First-principles data

r2SCAN run on TbCoSi₃ (I4mm, tetragonal) finished: formation energy = -0.6 eV/atom
HSE06 run on ordered Mg₀.₂₅Zn₀.₇₅O (Pmn2₁, orthorhombic) finished: formation energy = -1.8 eV/atom
r²SCAN+U+rVV10 run on Cs₄NdH₂S₂ (P3̄m1, trigonal) finished: formation energy = -1.0 eV/atom
HSE06 run on In₂AlP₃ (Cmc2₁, orthorhombic) finished: formation energy = -0.5 eV/atom